DFT results

Task: estimate the r2SCAN result for PdSb2 [Pnnm, orthorhombic] (+1.2% axial strain in the [010] direction).
Answer: lowest optical phonon at the zone centre (negative if imaginary) 73.61 cm⁻¹

Task: estimate the r2SCAN result for CaLiScIn [F-43m, cubic] (using the CaMgScIn cell parameters).
Answer: theoretical band gap 0.0 eV

Task: estimate the EAM (force field) result for Co8AgPd [C2/m, monoclinic].
Answer: shear modulus (Hill average) 50.99 GPa, Young's modulus (Hill average) 138.9 GPa, highest zone-centre vibration of the computed cell 283.7 cm⁻¹, energy of mixing from Co4Pd and Co4Ag in the Immm structure 7.637 meV/atom, Poisson's ratio (Hill average) 0.362 and longitudinal speed of sound in a polycrystal 5.045 km/s

Task: estimate the PBEsol result for BeHg4Se5 [I-4, tetragonal] (+2% (001) biaxial strain, out-of-plane dimension fixed) (remark: without LO-TO splitting).
Answer: top optical phonon 415 cm-1

Q: What does AM05 give for SnCoGe [F-43m, cubic]?
A: The density of states within about 0.2 eV of the Fermi level is 0.523 states/eV per atom, the mean Fermi velocity is 5.689 10⁵ m/s, the shear modulus (Hill average) is 37.63 GPa, the Young's modulus (Hill average) is 102.4 GPa, the elastic constant C11 is 188.8 GPa and the elastic constant C12 is 88.67 GPa.

Q: What does r2SCAN give for La2Sc3P4As [Imm2, orthorhombic]?
A: The energy of formation is -1.6 eV/atom.

Q: What does HISS give for AgRhS2 [R-3m, rhombohedral]?
A: The theoretical smallest direct gap is 2.857 eV, the shear modulus (Hill average) is 28.78 GPa, the Young's modulus (Hill average) is 78.95 GPa, the elastic constant C11 is 151.6 GPa, the elastic constant C12 is 55.73 GPa and the elastic constant C13 is 68.85 GPa.

Q: What does PBEsol give for BaMgGa3 [I-4m2, tetragonal] (remark: without LO-TO splitting)?
A: The top optical phonon is 233 cm-1.

Task: estimate the PBEsol result for TiTe [Pnma] (on the lattice of ZrTe).
Answer: theoretical band gap 0.0 eV

Q: What does r2SCAN give for Sr2OI2 [Ibam, orthorhombic]?
A: The energy of formation is -2.5 eV/atom.

Task: estimate the DSH result for Li9NSe3 [Pm-3m, cubic].
Answer: theoretical band gap 3.9 eV

Task: estimate the r2SCAN result for B5N2P2Sb [R3m, rhombohedral].
Answer: volume 11 Å³/atom

Q: What does PBEsol give for Li2AlIrO4 [P2/m, monoclinic] ((100) plane strained biaxially by +2%)?
A: The lowest optical phonon at the zone centre (negative if imaginary) is 116.8 cm⁻¹, the mean electronic relative permittivity is 4.613 and the long-wavelength refractive index (mean over directions) is 2.148.

Task: estimate the r2SCAN result for GeNb2SiSb2 [P-4m2, tetragonal].
Answer: density of states within about 0.4 eV of the Fermi level 0.215 states/eV per atom

Task: estimate the PBEsol result for C40 VSi2 [P6222] (+2% biaxial strain in the (11-20) plane, other dimensions held).
Answer: lowest optical phonon at the zone centre (negative if imaginary) 155.9 cm⁻¹

Q: What does mBJ give for SnTiO3 [P21/m, monoclinic] ((010) plane strained biaxially by -1.2%)?
A: The theoretical smallest direct gap is 2.347 eV.